Computed values

crystal; symmetry; system; method; remark; classical barrier for hole capture at charge state +1 (configuration-coordinate diagram) [eV]; Marcus-theory energy barrier to hole capture, initial charge +1 [eV]
monoclinic HfO2; P2_1/c; nickel replacing hafnium (Ni_Hf), total magnetic moment 2 μB for q = +2 and 1 μB for q = +1; HISS; "the same atoms are lower as another defect; the host also self-traps holes; such barriers missed their lab check, and real ones can be far lower"; 0.05; 0.05
Ge; -; zinc interstitial defect (Zn_i), total magnetic moment 0 μB for q = +2 and 1 μB for q = +1; HSE06; such barriers missed their lab check, and real ones can be far lower; 0.08; 0.09